Computed values

B1 yttrium monoselenide, uniaxially strained by +1.6% along [001] / DFT-LDA / calculated band gap Eg 0.00 eV [measured: unstrained YSe (Fm-3m): band gap 0 eV (a metal, no gap)]
ZnAl5 (space group Cmmm, no. 65), keeping the ZnGa5 lattice / r²SCAN+SOC / density of states within about 0.2 eV of the Fermi energy 0.376 states/eV per atom
AlAsO4 (space group C2221) / HSE / length of lattice vector a 7.307 Å / b 7.312 Å / c-axis length 7.250 Å / mass per unit volume 2.845 g/cm³ / avg. NN distance rNN 1.686 Å [measured: AlAsO4 (trigonal, P3121): density 3.25 g/cm³ (298 K)]
Au4SnGeSb2 (space group P2/m) / HSE / density of states within about 0.4 eV of the Fermi energy 0.355 states/eV per atom